* C14H11IN2S (P-1): r2SCAN+rVV10 average volume per atom 11.0 A^3/atom